Simulation summary

Ta3WC3 in R3m, no. 160, W_{i}^0 defect, simulation box of 28 atoms | HISS | D(E) averaged from about 0.4 eV below to about 0.4 eV above E_F: 0.297 states/eV per atom
AlB2-type ScZn2, (11-20) slab, d_slab = 8.6 Å | HSE06 hybrid DFT (remark: doubtful: it includes the strain energy of another functional's geometry) | surface energy γ: 1.58 J/m2
MgRh2BiO6 in R3, no. 146, N_{O} defect (3-fold site), 1 in every 24 substituted | r2SCAN meta-GGA | unit-cell edge length a: 5.390 Å | lattice parameter c: 13.61 Å | mean dopant-site bond length (CN = 3): 2.030 Å | volume change per atom: -0.037 %
InSnO3 in P-31m, no. 162 | DD-r2SCANH | photon energy at which the absorption coefficient reaches 10 μm⁻¹: 4.288 eV | power reflection coefficient at 589 nm: 9.975 % | n(589 nm): 1.923 | imaginary refractive index (589 nm): 0.000 | n(193 nm): 2.146 | imaginary refractive index (193 nm): 0.706
thortveitite-type In2Ge2O7 in C2/m | optB88-vdW | theoretical largest E_g near the Fermi energy: 2.082 eV | theoretical energy gap between occupied and unoccupied states: 2.082 eV; vs observed: band gap = 4.43 eV
CrIrNi in P21/m | PET-OMat-S (machine-learned potential) | lowest ω_opt(Γ) (< 0 if imaginary): 117.0 cm^-1
Ag4Al3 in Cm, no. 8, (010) slab, d_slab = 7.4 Å | HISS | theoretical bandgap: 0.00 eV
NaHClBr in Cm, no. 8 | GW (G0W0@r2SCAN) | theoretical bandgap: 7.44 eV